Calculated properties

post-reaction complex of the gas-phase protolysis PtF6 + CH3CH2OH → Pt(CH3CH2O)F5 + HF, triplet by ωB97X-D3(BJ) → Pt–F distance (bond broken in the reaction) 3.52 Å, Pt-F MBO (bond broken on reaction) 0.04, H–O distance (bond broken in the reaction) 2.71 Å, H-O MBO (bond broken on reaction) 0.00, r(Pt–O) for the bond made in the reaction 2.00 Å, Mayer bond order (MBO) of the Pt–O bond created during the reaction 0.60
entrance-channel complex of the gas-phase PtF6 + Ga(CH3)3 → Pt(CH3)F5 + Ga(CH3)2F exchange reaction, triplet by ωB97X-D3(BJ) → Pt–F distance (bond broken in the reaction) 1.99 Å, Pt-F MBO (bond broken on reaction) 0.46, Ga–C distance (bond broken in the reaction) 1.94 Å, Ga-C MBO (bond broken on reaction) 1.15, r(Pt–C) for the bond made in the reaction 4.08 Å, Mayer bond order (MBO) of the Pt–C bond created during the reaction 0.00